When the (001) surface of HfO2 in Pbca (10.2 Å film) is calculated with GGA-PBEsol (remark: doubtful: it includes the strain energy of another functional's geometry), the E_surf is 1.71 J m⁻².

When a (010)-oriented surface of orthorhombic SnHfO4 in Pnc2 (t_film = 9.8 Å) is calculated with r²SCAN, the E_surf is 2.16 J m⁻².

When a (111)-oriented surface of AuCu3-type Sn3Y in Pm-3m (t_film = 10.7 Å) is calculated with LDA, the E_surf is 0.56 J m⁻².

We ran LDA on the (11-20) surface of ilmenite-type MgGeO3 in R-3 (7.4 Å film) (remark: doubtful: it includes the strain energy of another functional's geometry) and found that its E_surf is 1.78 J m⁻².